When the reaction H2* → 2 H* on Si-terminated tetragonal MoSi2(112) precovered with 3.2 CH per nm² (1.24 nm² cell) is calculated with harmonic transition-state theory on optB88-vdW//rev-vdW-DF2 (remark: the same calculation in rev-vdW-DF2 missed its lab check on clean surfaces' barriers; the surface itself rearranges), the log10 of the forward rate constant in s⁻¹ (200 °C) is 4.5, the log10 of the forward rate constant in s⁻¹ (300 °C) is 5.4, the log10 of the forward rate constant in s⁻¹ (400 °C) is 6.1, the log10 of the backward rate constant in s⁻¹ (300 °C, per site at unit coverages) is -3.2 and the log10 of the reaction probability per collision from the gas (300 °C, if the layer doesn't block it) is -6.2.
When ZrO2 with the monoclinic P21/c structure, Sc acceptors on 6.25% of the cation sublattice, O-site vacancies (1.56%) providing charge compensation (stress-free, one quasi-random Zr30Sc2O63 cell) is calculated with r2SCAN+rVV10, the mean Bader charge of Sc is 2.11 e, the mean Bader charge of Zr is 2.68 e and the mean Bader charge of O is -1.34 e.
When the gas-phase ion-pair formation e⁻ + Hf(NMe2)3(OMe) → Hf(NMe2)2(OMe)⁺ + NMe2⁻ + e⁻ is calculated with ωB97M-V//ωB97X-D3(BJ) (remark: not checked against measurements), the thermochemical threshold energy at 0 K is 9.08 eV.
When the reaction in water of the OH⁻ anion with the silicon nitride model compound Si(NH2)2F-NHSiH3 to break the Si–N bond (1 further explicit water, etchant at 1 mol/L, associative path) is calculated with PBE0-D3(BJ)/SMD//B3LYP-D4 (remark: this method missed its lab check; the change with temperature is unreliable; with so few waters the separated reactants lie too high, so the etchant seems too reactive; ωB97M-V's Si-N barriers are far below those from measured etch rates), the log10 of the Eyring rate per bond in s⁻¹ (80 °C, 1 mol/L of etchant) is 5.4.
We ran DFT-r2SCAN on Si substituting for Mo at the Σ9 (114)[1-10] symmetric tilt grain boundary in bcc Mo (one Si atom per 0.21 nm² of boundary, pulled along its normal at 0 K with the lateral lattice held, 36-site bicrystal 4.5 Å across at its narrowest with boundaries 14 Å apart, strain counted from the clean bicrystal's length, tension positive) (remark: not fully relaxed) and found that its normal stress (at 12% strain) is 17.8 GPa.
We ran HISS on a Ge_{i} center in diamond cubic Si (space group Fd-3m, no. 227) (net spin 1 μB at charge +1 and 0 μB at charge 0, in a metastable form at charge 0) (remark: one charge is never the lowest (negative U); one vibration describes it poorly; such values missed their lab check) and found that its Huang Rhys factor (charge +1, from the geometry of charge 0) is 39, its effective phonon energy (charge +1, along the +1/0 configuration coordinate) is 13 meV, its Huang Rhys factor (charge 0, from the geometry of charge +1) is 29, its effective phonon energy (charge 0, along the +1/0 configuration coordinate) is 8 meV and its emission width at 0 K (electron capture at charge +1) is 0.07 eV.
When a Ta_{Ge} center in orthorhombic GeSe (in the growth that favours it most, with chemical potentials relative to the elements of -1.91 eV for Ta and 0 eV for Ge) is calculated with r2SCAN+rVV10 with HSE06 band edges (remark: not checked against measurements), the formation energy with Fermi level at valence band top (charge +3) is 1.70 eV, the formation energy with Fermi level at valence band top (charge +2) is 2.09 eV, the formation energy with Fermi level at valence band top (charge +1) is 2.45 eV, the formation energy with Fermi level at valence band top (charge 0) is 3.01 eV, the formation energy with Fermi level at valence band top (charge -1) is 3.97 eV and the formation energy with Fermi level at valence band top (charge -2) is 5.21 eV.
When the reaction HfCp(NMe2)3 → Hf(C5H5)(NMe2)2* + NMe2* (HfCp(NMe2)3 = (cyclopentadienyl)tris(dimethylamido)hafnium) on Ru(0001) with 1 ML of H in fcc hollow sites (1.01 nm² cell, gas at 10 Pa) is calculated with transition-state theory on optB88-vdW//r2SCAN+rVV10 (remark: r2SCAN+rVV10 missed its lab check on sticking probabilities; a lower path may exist; a lower, reacted state exists; another reaction may be faster; crowded by its periodic images; the product can fall back, so it assumes a further step that takes 1 s; with estimated vibrations), the log10 of the net rate per site in s⁻¹, ignoring competing reactions (150 °C) is -16.0, the log10 of the net rate per site in s⁻¹, ignoring competing reactions (250 °C) is -15.9, the log10 of the net rate per site in s⁻¹, ignoring competing reactions (350 °C) is -15.9 and the log10 of the net rate per site in s⁻¹, ignoring competing reactions (450 °C) is -15.8.
When HF2⁻-induced splitting of Si(SiH3)2(OH)-GeH3 (SiGe model cluster) at its Si–Ge bond under aqueous conditions (3 further explicit waters, etchant at 1 mol/L, associative path) is calculated with LC-ωPBE-D3(BJ)/SMD//B3LYP-D4 (remark: this method missed its lab check; the change with temperature is unreliable; rough, as its top isn't a saddle; ωB97M-V's barriers for Ge and SiGe are far above those from measured etch rates), the log10 of the Eyring rate per bond in s⁻¹ (80 °C, 1 mol/L of etchant) is -1.4.
When Hf0.5Zr0.5O2 with the monoclinic P21/c structure, Ba acceptors on 3.12% of the cation sublattice, O-site vacancies (1.56%) providing charge compensation (stress-free, one quasi-random Zr16Hf15BaO63 cell) is calculated with DFT-HSE06 (remark: not checked against measurements), the mean optical permittivity is 4.37.
When one Ge atom filling a single Al vacancy 2.1 Å beneath the Al/Co-terminated (110) facet of CoAl is calculated with BEEF-vdW on rescaled rev-vdW-DF2 geometries (remark: the same calculation in rev-vdW-DF2 missed its lab check on pure metals), the substitution energy (Ge taken from solid Ge, Al returned to solid Al) is 0.70 eV and the segregation energy (from the like site 4.1 Å deep, negative if this site is favored) is -0.22 eV.
When the reaction TiF4* + Al* → TiF3* + AlF* on Al-terminated γ-TiAl(110) is calculated with harmonic transition-state theory on r2SCAN+rVV10//rev-vdW-DF2 (remark: the same calculation in rev-vdW-DF2 missed its lab check on barriers; the saddle is only one stage's, and another may be higher; DFT didn't follow the whole path; the slab's lower magnetic state isn't used), the log10 of the forward rate constant in s⁻¹ (200 °C, per site at unit coverages) is 7.8, the log10 of the forward rate constant in s⁻¹ (300 °C, per site at unit coverages) is 8.7 and the log10 of the forward rate constant in s⁻¹ (400 °C, per site at unit coverages) is 9.3.
When an O atom (bonded to 2 In, 1 Ga and 1 Zn; 3.67 Å from the defect) at interstitial H (charge -1; as a hydroxyl; nearest metals Ga at 2.6 Å, Zn at 2.6 Å, Zn at 2.8 Å, In at 2.9 Å and In at 3.1 Å) in amorphous InGaZnO4 is calculated with DFT-r2SCAN (remark: such values missed their lab check; a learned potential made the glass; metals trap two of the electrons, and in HSE06 such forms are almost never as stable as charge +1), the quadrupole coupling C_Q of ¹⁷O is 3.97 MHz and the field-gradient asymmetry η is 0.76.
We ran HSE06 (partly with r2SCAN force constants) + T-matrix and Boltzmann transport on Ge on Ga's site in zinc-blende GaP (space group F-43m) (charge +1, no free-carrier scattering, 1e20 defects/cm³) (remark: the same calculation in r2SCAN missed its lab check on dopants that give free carriers; the defect's scattering is probably a little low) and found that its lattice thermal conductivity at 300 K (free paths limited by boundaries to 20 nm) is 8.03 W/(m K), its lattice thermal conductivity at 300 K (free paths limited by boundaries to 100 nm) is 21.9 W/(m K) and its lattice thermal conductivity at 300 K (free paths limited by boundaries to 1000 nm) is 57.5 W/(m K).
We ran DFT-PBEsol on CaCuBi (space group P63/mmc, no. 194) (r2SCAN structure) (remark: without dispersion, so weakly bound layers or chains may lie too far apart; its Fermi surface is small, so slight doping could change this greatly; it has a gap, or nearly one, in some functional, so may be no metal) and found that its ballistic conductance per area (across the (0001) plane) is 0.0220 ×10¹⁵ S/m², its ballistic conductance per area (across the (10-10) plane) is 0.0477 ×10¹⁵ S/m², its ballistic conductance per area (across the (11-20) plane) is 0.0489 ×10¹⁵ S/m² and its ballistic conductance per area (across the (10-11) plane) is 0.0443 ×10¹⁵ S/m².
When B-Nb2O5 (space group C2/c, no. 15) is calculated with RPBE//rev-vdW-DF2 (remark: not checked against measurements; has imaginary modes), the harmonic free energy of formation at 200 °C (from solid Nb and O2 gas at 1 bar) is -2.138 eV/atom, the harmonic free energy of formation at 300 °C (from solid Nb and O2 gas at 1 bar) is -2.073 eV/atom and the harmonic free energy of formation at 400 °C (from solid Nb and O2 gas at 1 bar) is -2.008 eV/atom.